Calculated properties

Rb<sub>2</sub>MgCl<sub>2</sub>Br<sub>2</sub> (I4/mmm) | SCAN+rVV10 | electron effective mass: 0.37 m_e
NaLi<sub>2</sub>Ag<sub>3</sub>C<sub>6</sub> (R32) | r²SCAN | formation energy: 0.31 eV/atom
Cu3Au-type HfPt<sub>3</sub> | vdW-DF2 | density of states within about 0.2 eV of the Fermi level: 0.188 states/eV per atom | mean Fermi velocity: 3.032 10⁵ m/s
ScZr<sub>3</sub> (P4/mmm), using the YZr<sub>3</sub> cell parameters | r²SCAN | resistivity at 300 K: 87.1 μΩ cm
AcInS<sub>2</sub> (P2<sub>1</sub>/m) | r2SCANh | calculated band gap: 2.28 eV
Li<sub>2</sub>CrOCl<sub>5</sub> (Cm) | vdW-DF-cx (remark: doubtful) | hole mass (harmonic mean over directions): 8.925 m_e
Sr<sub>2</sub>SbI (R-3m) | GGA-PBEsol | electron effective mass: 0.36 m_e
ordered Zr<sub>0.25</sub>Ti<sub>0.75</sub>N (Pmmm) | HSE | calculated band gap: 0.00 eV